Computed values

[r²SCAN] Ba2HfIrO6 (Fm-3m): imaginary dielectric function ε2 (interband only) at 0.5 eV = 0.93, imaginary dielectric function ε2 (interband only) at 0.75 eV = 0.21, imaginary dielectric function ε2 (interband only) at 1 eV = 0.07, imaginary dielectric function ε2 (interband only) at 1.25 eV = 0.02, imaginary dielectric function ε2 (interband only) at 1.5 eV = 0.00, imaginary dielectric function ε2 (interband only) at 2 eV = 0.01
[r²SCAN+rVV10] La2Te2S (Ibam): heat of formation = -2.04 eV/atom
[r²SCAN] Y2Zn3Al (Cm): mean Bader charge on yttrium atoms = 1.58 e, mean Bader charge on zinc atoms = -1.02 e, mean Bader charge on aluminum atoms = -0.11 e
[r²SCAN] TbPO4 (I41/amd): elastic tensor component C11 = 288 GPa, elastic tensor component C12 = 31.2 GPa, elastic tensor component C13 = 102 GPa, elastic tensor component C33 = 381 GPa, elastic tensor component C44 = 75.1 GPa, elastic tensor component C66 = 16.6 GPa
[r²SCAN] Ti5Si3B (P63/mcm): imaginary dielectric function ε2 (interband only) at 3 eV = 12, imaginary dielectric function ε2 (interband only) at 5 eV = 11
[r²SCAN] Ti3Co2Ir (P-3m1): heat of formation = -0.63 eV/atom
[r²SCAN+rVV10] Cs2AgNp3S8 (P1): Ag magnetic moment = -0.06 μB
[r²SCAN+U] CuNiFe4O8 (C2/m): shear modulus = 70.9 GPa, Young's modulus E = 189 GPa, Poisson's ratio = 0.34, crystal density = 5.36 g/cm³, bulk modulus −V(∂P/∂V) = 193 GPa, elastic anisotropy (universal index) = 0.30; vs expt.: Cu0.5Ni0.5Fe2O4 (alloy, spinel, Fd-3m): density 5.36 g/cm³ (ceramic, 298 K, X-ray density, X-ray diffraction)
[r²SCAN] Y4PdSi3 (Pmm2): theoretical band gap = 0.00 eV
[r²SCAN+rVV10] BaSrAsH (P63mc): atomic volume = 29.9 Å^3/atom
[HSE06] Cu2NiF5 (Cmcm): theoretical band gap = 0.00 eV
[r²SCAN] Cr2CoNi6 (Fmmm): elastic tensor component C11 = 229 GPa, elastic tensor component C12 = 151 GPa, elastic tensor component C13 = 147 GPa, elastic tensor component C22 = 234 GPa, elastic tensor component C23 = 134 GPa, elastic tensor component C33 = 280 GPa